Task: estimate the r2SCAN result for orthorhombic Zr2Se2S in Immm, No. 71.
Answer: electric field gradient V_zz at S -3.11 ×10²¹ V/m², EFG asymmetry parameter η at the S site 0.35, size of the S NMR quadrupolar coupling C_Q 5.22 MHz and S NQR frequency ν_NQR (highest line) 2.66 MHz

Q: What does r2SCAN+rVV10 give for C15H8FNO2 in P-1?
A: The electric field gradient V_zz at N is -5.40 ×10²¹ V/m², the EFG asymmetry parameter η at the N site is 0.67, the size of the N NMR quadrupolar coupling C_Q is 2.67 MHz, the N NQR frequency ν_NQR (highest line) is 2.45 MHz, the electric field gradient V_zz at F is 27.6 ×10²¹ V/m² and the EFG asymmetry parameter η at the F site is 0.15.

Task: estimate the r2SCAN result for hexagonal BaNi3Zn2 in P6/mmm, No. 191.
Answer: electric field gradient V_zz at Ba 13.1 ×10²¹ V/m², EFG asymmetry parameter η at the Ba site 0.00, size of the Ba NMR quadrupolar coupling C_Q 74.6 MHz, Ba NQR frequency ν_NQR (highest line) 37.3 MHz, electric field gradient V_zz at Ni -2.39 ×10²¹ V/m² and EFG asymmetry parameter η at the Ni site 0.18

Q: What does r2SCAN give for orthorhombic Ca2CuSn3 in Pmm2, No. 25?
A: The electric field gradient V_zz at Cu is -3.26 ×10²¹ V/m², the EFG asymmetry parameter η at the Cu site is 0.97, the size of the Cu NMR quadrupolar coupling C_Q is 17.3 MHz and the Cu NQR frequency ν_NQR (highest line) is 9.91 MHz.

Task: estimate the r2SCAN+rVV10 result for monoclinic Tl2Mn2SbSe6 in C2/m, No. 12.
Answer: electric field gradient V_zz at Tl -9.79 ×10²¹ V/m², EFG asymmetry parameter η at the Tl site 0.27, electric field gradient V_zz at Mn 0.38 ×10²¹ V/m², EFG asymmetry parameter η at the Mn site 0.77, size of the Mn NMR quadrupolar coupling C_Q 3.01 MHz and Mn NQR frequency ν_NQR (highest line) 0.827 MHz

Task: estimate the r2SCAN result for tetragonal La4Rh2Pd in I-42d, No. 122.
Answer: electric field gradient V_zz at Pd -11.9 ×10²¹ V/m², EFG asymmetry parameter η at the Pd site 0.00, size of the Pd NMR quadrupolar coupling C_Q 191 MHz and Pd NQR frequency ν_NQR (highest line) 57.2 MHz

Q: What does r2SCAN give for Nb4GeC2Sb in P-6m2?
A: The electric field gradient V_zz at Sb is -16.1 ×10²¹ V/m², the EFG asymmetry parameter η at the Sb site is 0.00, the size of the Sb NMR quadrupolar coupling C_Q is 212 MHz and the Sb NQR frequency ν_NQR (highest line) is 63.5 MHz.

Q: What does r2SCAN+rVV10 give for tetragonal K2FeGeTe4 in I-42m, No. 121?
A: The electric field gradient V_zz at K is 1.81 ×10²¹ V/m², the EFG asymmetry parameter η at the K site is 0.07, the size of the K NMR quadrupolar coupling C_Q is 2.64 MHz, the K NQR frequency ν_NQR (highest line) is 1.32 MHz, the electric field gradient V_zz at Fe is 12.5 ×10²¹ V/m² and the EFG asymmetry parameter η at the Fe site is 0.62.

Q: What does r2SCAN give for YNiIr2Si2 in Imma?
A: The electric field gradient V_zz at Y is -4.90 ×10²¹ V/m², the EFG asymmetry parameter η at the Y site is 0.47, the electric field gradient V_zz at Ni is -1.63 ×10²¹ V/m², the EFG asymmetry parameter η at the Ni site is 0.82, the size of the Ni NMR quadrupolar coupling C_Q is 6.38 MHz and the Ni NQR frequency ν_NQR (highest line) is 3.53 MHz.

Task: estimate the r2SCAN+rVV10 result for monoclinic Na2PuZrTe4 in P2/m, No. 10.
Answer: electric field gradient V_zz at Zr -2.68 ×10²¹ V/m², EFG asymmetry parameter η at the Zr site 0.33, size of the Zr NMR quadrupolar coupling C_Q 11.4 MHz and Zr NQR frequency ν_NQR (highest line) 3.36 MHz

Q: What does r2SCAN+U give for trigonal Sr3Fe2GaO9 in P-3m1, No. 164?
A: The electric field gradient V_zz at Fe is 0.31 ×10²¹ V/m², the EFG asymmetry parameter η at the Fe site is 0.00, the electric field gradient V_zz at Ga is -0.27 ×10²¹ V/m², the EFG asymmetry parameter η at the Ga site is 0.00, the size of the Ga NMR quadrupolar coupling C_Q is 1.11 MHz and the Ga NQR frequency ν_NQR (highest line) is 0.555 MHz.

Q: What does r2SCAN give for Y2PtAg in Pmc21?
A: The electric field gradient V_zz at Ag is -7.78 ×10²¹ V/m² and the EFG asymmetry parameter η at the Ag site is 0.63.

Task: estimate the r2SCAN result for trigonal RbTl3(SeO4)2 in P-3m1, No. 164.
Answer: electric field gradient V_zz at Rb -4.87 ×10²¹ V/m², EFG asymmetry parameter η at the Rb site 0.00, size of the Rb NMR quadrupolar coupling C_Q 15.7 MHz, Rb NQR frequency ν_NQR (highest line) 7.85 MHz, electric field gradient V_zz at Se -0.062 ×10²¹ V/m² and EFG asymmetry parameter η at the Se site 0.00

Q: What does r2SCAN give for HfCuSn2 in P4/nmm?
A: The electric field gradient V_zz at Hf is -7.26 ×10²¹ V/m², the EFG asymmetry parameter η at the Hf site is 0.00, the size of the Hf NMR quadrupolar coupling C_Q is 592 MHz, the Hf NQR frequency ν_NQR (highest line) is 127 MHz, the electric field gradient V_zz at Cu is -0.12 ×10²¹ V/m² and the EFG asymmetry parameter η at the Cu site is 0.00.

Q: What does r2SCAN give for monoclinic CsRb3Mg2Sn2 in Pm, No. 6?
A: The electric field gradient V_zz at Cs is -4.76 ×10²¹ V/m², the EFG asymmetry parameter η at the Cs site is 0.13, the size of the Cs NMR quadrupolar coupling C_Q is 0.395 MHz, the Cs NQR frequency ν_NQR (highest line) is 0.084 MHz, the electric field gradient V_zz at Mg is -4.04 ×10²¹ V/m² and the EFG asymmetry parameter η at the Mg site is 0.11.

Q: What does r2SCAN give for triclinic K2U3Te4O18 in P-1, No. 2?
A: The electric field gradient V_zz at K is -0.86 ×10²¹ V/m², the EFG asymmetry parameter η at the K site is 0.80, the size of the K NMR quadrupolar coupling C_Q is 1.25 MHz and the K NQR frequency ν_NQR (highest line) is 0.690 MHz.

Q: What does r2SCAN+rVV10 give for monoclinic Y2OBr3 in C2/m, No. 12?
A: The electric field gradient V_zz at O is -1.40 ×10²¹ V/m², the EFG asymmetry parameter η at the O site is 0.54, the size of the O NMR quadrupolar coupling C_Q is 0.868 MHz and the O NQR frequency ν_NQR (highest line) is 0.248 MHz.

Q: What does r2SCAN+rVV10 give for orthorhombic Sr2MnAs2 in Cmc21, No. 36?
A: The electric field gradient V_zz at Mn is -2.65 ×10²¹ V/m², the EFG asymmetry parameter η at the Mn site is 0.61, the size of the Mn NMR quadrupolar coupling C_Q is 21.2 MHz and the Mn NQR frequency ν_NQR (highest line) is 5.97 MHz.

Task: estimate the r2SCAN result for rhombohedral Sc13Ni6In in R-3m, No. 166.
Answer: electric field gradient V_zz at Ni 5.38 ×10²¹ V/m², EFG asymmetry parameter η at the Ni site 0.08, size of the Ni NMR quadrupolar coupling C_Q 21.1 MHz, Ni NQR frequency ν_NQR (highest line) 10.6 MHz, electric field gradient V_zz at In -1.08 ×10²¹ V/m² and EFG asymmetry parameter η at the In site 0.00

Q: What does r2SCAN give for monoclinic CaCu3Sn2 in C2/m, No. 12?
A: The electric field gradient V_zz at Ca is -1.42 ×10²¹ V/m², the EFG asymmetry parameter η at the Ca site is 0.28, the size of the Ca NMR quadrupolar coupling C_Q is 1.40 MHz and the Ca NQR frequency ν_NQR (highest line) is 0.297 MHz.

Q: What does r2SCAN+rVV10 give for BiScIn2S6 in P21/m?
A: The electric field gradient V_zz at Bi is -25.6 ×10²¹ V/m², the EFG asymmetry parameter η at the Bi site is 0.49, the size of the Bi NMR quadrupolar coupling C_Q is 261 MHz, the Bi NQR frequency ν_NQR (highest line) is 42.7 MHz, the electric field gradient V_zz at Sc is 2.40 ×10²¹ V/m² and the EFG asymmetry parameter η at the Sc site is 0.51.

Task: estimate the r2SCAN result for La3Ga3Si2 in Cmcm.
Answer: electric field gradient V_zz at Si -3.06 ×10²¹ V/m² and EFG asymmetry parameter η at the Si site 0.44

Q: What does r2SCAN give for monoclinic TiNb5C5 in C2/m, No. 12?
A: The electric field gradient V_zz at Ti is -1.74 ×10²¹ V/m², the EFG asymmetry parameter η at the Ti site is 0.94, the size of the Ti NMR quadrupolar coupling C_Q is 10.4 MHz and the Ti NQR frequency ν_NQR (highest line) is 2.02 MHz.

Q: What does r2SCAN give for tetragonal Mg5NiRh4 in P4/mmm, No. 123?
A: The electric field gradient V_zz at Ni is -2.26 ×10²¹ V/m², the EFG asymmetry parameter η at the Ni site is 0.00, the size of the Ni NMR quadrupolar coupling C_Q is 8.84 MHz and the Ni NQR frequency ν_NQR (highest line) is 4.42 MHz.